Simulation summary

SnSi4O9 [C2]
functional: r2SCAN meta-GGA
average of the 7 shortest interatomic distances from the Sn site: 2.591 Å